With HSE06, we obtain for Y adatom on a freestanding 2H-MoTe2 monolayer (remark: such sites, shapes and spins missed their lab check) a height of the Y atom above the outermost atomic plane (q = -1) of 1.99 angstrom and a Bader charge of the Y atom in charge state -1 of 1.04 e.